{"compound": "Ru-on-Ru(10-11) thermal ALD with Ru(C5H4Et)2, O3 and H2 dosed in that order", "system": "doses: 10 Pa for 2 s then 100 Pa for 10 s then 100 Pa for 10 s, with 5 s purges", "method": "a mean-field microkinetic model on rev-vdW-DF2 (worse than guessing on published processes)", "remark": "this model missed its lab check; the model has no sink for the precursor's carbon, so any that stays limits growth; saturation is unsure, as dense layers rebuild the surface; self-limited growth", "net Ru GPC at 200 °C [atoms/nm²]": 0.71, "net Ru GPC at 300 °C [atoms/nm²]": 1.2, "net Ru GPC at 400 °C [atoms/nm²]": 1.2}